First-principles data

Task: estimate the PBEsol result for Sc2GeHfO6 in No. 148 (P = 3 GPa).
Answer: electron effective mass 1.22 m_e

Q: What does r²SCAN+rVV10 give for MoBr6 in No. 229?
A: The electron effective mass is 1.61 m_e.

Task: estimate the PBEsol result for Mg2SnSiO6 in Cc (on the lattice of Mg2GeSiO6).
Answer: electron effective mass 0.38 m_e

Q: What does rev-vdW-DF2 give for AlB5N4P2 in No. 8?
A: The electron effective mass is 0.97 m_e.

Q: What does r2SCAN give for HfCl4 in P2/c?
A: The electron effective mass is 2.52 m_e.

Task: estimate the PBE result for ZnSiN2 in No. 160.
Answer: electron effective mass 0.23 m_e

Task: estimate the r2SCAN result for Sn2SeTe in Pmn21.
Answer: electron effective mass 0.21 m_e

Task: estimate the AM05 result for GeSn2N4 in No. 11 (ε_[001] = -2%, uniaxial).
Answer: electron effective mass 0.11 m_e

Q: What does RPBE give for CsPd2O3 in R-3m?
A: The electron effective mass is 3.99 m_e.

Q: What does r2SCAN give for Sr3AlAs3 in No. 64?
A: The electron effective mass is 0.55 m_e.

Task: estimate the LDA result for ordered Sn0.125Si0.875C in No. 156 (sheared by +6.75% between the [11-20] and [0001] axes).
Answer: electron effective mass 0.44 m_e

Q: What does PBE give for ordered GeZr0.5Ti0.5O3 in No. 160 (remark: doubtful)?
A: The electron effective mass is 1.50 m_e.

Q: What does WC give for LiScSe2 in No. 74?
A: The electron effective mass is 0.41 m_e.

Task: estimate the LDA result for Bi4S3Te3 in R3m (+2% uniaxial strain along [1-100], other dimensions held) (remark: doubtful: the gap is so narrow that the bands may be inverted).
Answer: electron effective mass 0.26 m_e

Task: estimate the PBE result for rutile TiO2 in P42/mnm (at 3 GPa) (remark: doubtful).
Answer: electron effective mass 0.86 m_e
In experiments on TiO2 (anatase, I41/amd) at ambient pressure, the electron mass is 1 m_e (single crystal).

Q: What does PBE give for AlN in No. 194?
A: The electron effective mass is 0.44 m_e.

Q: What does PBEsol give for ordered Ba0.5Ca0.5TiO3 in No. 25?
A: The electron effective mass is 0.67 m_e.

Task: estimate the PBEsol result for ordered Ge0.25Si0.75O2 in No. 12 ((100)-plane biaxial strain: +0.5%).
Answer: electron effective mass 0.43 m_e

Q: What does LAK give for Bi2VSbO8 in No. 82?
A: The electron effective mass is 2.44 m_e.

Q: What does PBEsol give for ordered AlP0.5As0.5 in No. 156 (sheared by +2.4% between the [1-100] and [0001] axes) (remark: doubtful)?
A: The electron effective mass is 0.32 m_e.

Q: What does PBEsol give for TiSiN2O in No. 9 (P = 8 GPa)?
A: The electron effective mass is 2.05 m_e.

Q: What does PBE+U give for BaPbTiO4 in No. 107 (remark: doubtful)?
A: The electron effective mass is 0.85 m_e.

Task: estimate the PBE result for ordered Ge0.3125Si0.6875 in No. 6 (+1% biaxial (001) strain at constant perpendicular cell length).
Answer: electron effective mass 0.28 m_e

Q: What does RPBE give for Ba10As5ClBr4 in R-3m?
A: The electron effective mass is 0.44 m_e.